| Formula | Symmetry | Case | Method | Result |
|---|---|---|---|---|
| MnU2N3 | Immm | (011) surface plane, terminated by a half layer of Mn over N | DFT (r2SCAN) | shift of the outer Mn atoms toward the vacuum, relative to the slab midplane 0.11 Å |
| BiIn2Te4 | P4/nnc | (101) surface plane, terminated by a half layer of Te over a half layer of In, a half layer of Te and Te | r²SCAN+rVV10 | shift of the outer Te atoms toward the vacuum, relative to the slab midplane 0.09 Å |
| Mg5AgIn4 | P4/mmm | (105) surface, ending in Mg5AgIn4 over Mg5AgIn4 | DFT (r2SCAN) | shift of the outer Ag atoms toward the vacuum, relative to the slab midplane -0.06 Å |
| YAlO3 | Pnma | (110) surface, ending in O over half a plane of O and Y | DFT (r2SCAN) | shift of the outer O atoms toward the vacuum, relative to the slab midplane -0.15 Å |
| FeB-type YNi | Pnma | (001) surface, ending in YNi over YNi | DFT (r2SCAN) | shift of the outer Y atoms toward the vacuum, relative to the slab midplane -0.05 Å; shift of the outer Ni atoms toward the vacuum, relative to the slab midplane -0.37 Å |
| TaNi2 | I4/mmm | (001) surface, ending in Ni over Ta | DFT (r2SCAN) | shift of the outer Ni atoms toward the vacuum, relative to the slab midplane -0.06 Å |
| LaGe5 | Immm | (011) surface, ending in half a plane of La over Ge | DFT (r2SCAN) | shift of the outer La atoms toward the vacuum, relative to the slab midplane -0.37 Å |
| Na4FeO4 | P-1 | (112) surface, ending in O (out of NaO) over Na, Na (out of NaO) and NaFe | r²SCAN+U | shift of the outer O atoms toward the vacuum, relative to the slab midplane -0.21 Å |